reduced-density amorphous InGaZnO4 (ρ = 4.75 g cm⁻³), O atom (bonded to 1 Ga and 2 Zn; 3.79 Å from the defect) at interstitial H (charge -1; as a hydroxyl; nearest metals Zn at 2.5 Å, In at 2.6 Å, Zn at 2.6 Å, In at 3.0 Å and Zn at 3.0 Å) by r2SCAN (remark: such values missed their lab check; a learned potential made the glass; it may ionize in a larger cell; metals trap two of the electrons, and in HSE06 such forms are almost never as stable as charge +1; the sign means little, as η is near 1) → quadrupole coupling C_Q of ¹⁷O -2.91 MHz, field-gradient asymmetry η 0.96
monoclinic hafnium(IV) oxide (P21/c, #14), Ta_i diffusion, path: the lowest for long-range travel along one line, charge +2 by r2SCAN (remark: a rival form or path lies close; the supercell may bias an open shell's anisotropy; not checked against measurements) → lowest principal value of the saddle's elastic dipole less the ground state's orientation average (positive if it expands the crystal) -9.6 eV, middle principal value of the saddle's elastic dipole less the ground state's orientation average (positive if it expands the crystal) 6.4 eV, highest principal value of the saddle's elastic dipole less the ground state's orientation average (positive if it expands the crystal) 19.5 eV